First-principles data

crystal; symmetry; system; theory; result
ZrNbSe4; I-4m2; -0.5% [001] uniaxial strain; LDA; "DOS near EF (about ±0.2 eV) 0.372 states/eV per atom; strain energy 0.153 meV/atom; σ (uniaxial, tension positive) -0.384 GPa"
La2Ru3Co; R-3m; -; BEEF-vdW; "DOS near EF (about ±0.2 eV) 1.114 states/eV per atom; DOS spin polarization near EF -35.34 %; largest single-site spin moment (m_max) 1.124 μ_B"
SrCu; R-3m; -3% [0001] uniaxial strain; PBEsol+D3(BJ); "DOS near EF (about ±0.2 eV) 0.565 states/eV per atom; average Fermi velocity 4.804 10⁵ m/s"
CaHfNbIr2; I-4m2; -; r2SCAN; "DOS near EF (about ±0.2 eV) 0.535 states/eV per atom; Drude plasma energy ħω_p averaged over directions 3.408 eV; basal-plane Drude plasma energy ħω_p 3.303 eV; ħω_p,c 3.610 eV; (ρλ)_avg over directions 19.04 10⁻¹⁶ Ω m²; ρ0λ within the basal plane 21.05 10⁻¹⁶ Ω m²"
CaCdMgSi2; I-4m2; -; r2SCAN; DOS near EF (about ±0.2 eV) 0.310 states/eV per atom
W2MoGeC4; P3m1; using the W2MoSiC4 cell parameters; r2SCAN-L; DOS near EF (about ±0.2 eV) 0.485 states/eV per atom
LaCo2B2; Fddd; -; PBEsol; DOS near EF (about ±0.2 eV) 0.460 states/eV per atom
V3Cu2; I4/mmm; -; r2SCAN+D3(BJ); DOS near EF (about ±0.2 eV) 0.685 states/eV per atom